Simulation summary

With DFT (LDA), we obtain for AsP5 (Cm) (remark: doubtful: it relaxed to a cell whose proportions differ from the given one's by over 8%) a cell volume per atom of 18.2 A^3/atom. Calculations on Al1 In1 Rb2 S4 (#10) with DFT-PBEsol yield a conduction-band effective mass of 0.34 m_e. Calculations on alpha-Ta2C (P-3m1) with DFT-PBEsol yield a ρ(300 K) of 14.7 uOhm cm. In experiments on Ta2C (P-3m1), the resistivity is 49 μΩ cm (293 K). Calculations on Ag1 Cu1 N2 O2 Sn2 (#6) (using the CuAgGe2N2O2 cell parameters) with PBEsol+D3(BJ) yield an electronic DOS in a window of about ±0.2 eV centered on the Fermi energy of 0.083 states/eV per atom. Calculations on As2 Ga6 P3 Sb1 (#8) with DFT-PBEsol yield a lowest Γ-point phonon frequency excluding acoustic modes (imaginary reported as negative) of 44.31 1/cm. Calculations on Cu3 S3 Ta1 Te1 (#160) with PET-MAD-S 1.6 (machine-learned potential) yield a cell volume per atom of 22.1 A^3/atom. With DFT-HSE06, we obtain for Ge1 Mo2 Sn3 (#42) a lowest Γ-point phonon frequency excluding acoustic modes (imaginary reported as negative) of 110.4 1/cm. Calculations on Ag1 Cu1 Ga2 S2 Te2 (#5) with DFT-PBEsol yield an aggregate shear-wave velocity V_S of 2.041 km s⁻¹ and a Debye temperature Θ_D from the average sound velocity of 237.7 K. With DFT-PBEsol, we obtain for CsK3H4 (I4/mmm) (at 4.5 GPa) a cell volume per atom of 19.7 A^3/atom. With DFT-HSE06, we obtain for Cd3 S1 Te2 (#164) (using the Ca3STe2 cell parameters) a calculated band gap of 0.00 eV. With DFT-PBEsol, we obtain for Ba2 Hf1 O4 (#55) (remark: without LO-TO splitting) a highest Γ-point phonon frequency of 615 1/cm. With DFT-r2SCAN, we obtain for Cr2 Nb1 W1 (#225) an electronic DOS in a window of about ±0.2 eV centered on the Fermi energy of 0.625 states/eV per atom, a mean magnitude of the group velocity on the Fermi surface of 5.060 10⁵ m/s, a modulus of rigidity (Hill average) of 102.2 GPa, a Young's modulus (Voigt–Reuss–Hill average) of 271.0 GPa, a C11 of 472.0 GPa and a C12 of 154.7 GPa.